Calculated properties

TiAl3 in I4/mmm, Bi on Ti's site / DFT-r2SCAN / q_Bader(Bi) -0.78 e / Bi site moment, m(Bi) 0 μB / relaxation volume ΔV_rel 18.4 Å^3 / minimum Bi-Al distance 2.85 Å
rhenium in P63/mmc, #194, bismuth on a rhenium site at an I2-type (0001) stacking fault / DFT-r2SCAN / Bader charge on Bi at the site closest to the fault plane 0.18 e / nearest-neighbour distance of Bi at the site closest to the fault plane 2.883 Å / Bader charge of Bi far from the fault 0.11 e / shortest interatomic distance to Bi at a site far from the fault 2.835 Å / relaxation volume at a bulk-like site far from the fault plane 7.5 Å^3
NbC in Fm-3m, Bi on Nb's site / DFT-r2SCAN / q_Bader(Bi) 1.47 e / Bi site moment, m(Bi) 0 μB / relaxation volume ΔV_rel 9.6 Å^3 / minimum Bi-C distance 2.34 Å
IrAl in Pm3̄m, iridium-site bismuth / DFT-r2SCAN / q_Bader(Bi) -0.39 e / Bi site moment, m(Bi) 0 μB / relaxation volume ΔV_rel 16.1 Å^3 / minimum Bi-Al distance 2.74 Å / minimum Bi-Ir distance 3.02 Å
Bi atom dissolved interstitially in amorphous Ta50N32O18, initially placed in the largest voids and relaxed, averaged over sites / DFT-r2SCAN (remark: a learned potential made the glass) / Bader effective charge of Bi at its stable site, positive for electron loss -0.27 e / Bi Bader volume at the local minimum 28.0 Å^3 / local moment on the Bi atom at its resting site 0 μB / nearest-neighbour distance from Bi at its equilibrium position 2.64 Å
germanium, Bi_Ge–H_i pair, at the measured lattice, charge 0, atom: Bi with 4 Ge at 2.69 to 3.02 Å, part of the defect / DFT-r2SCAN / Bi Bader charge q (ground state) 0.12 e
TaN in P-6m2, Bi migration by the vacancy mechanism, on Ta's site, paired with a vacancy of Ta / DFT-r2SCAN (remark: a structure wasn't relaxed in its final electronic state) / Bader charge on Bi in the most stable configuration 0.96 e / μ(Bi) in the lowest-energy state 0.01 μB / ΔV_rel (ground state) 4.6 Å^3 / d_min(Bi-N) in the lowest-energy configuration 2.34 Å / d_min(Bi-Ta) in the lowest-energy configuration 2.96 Å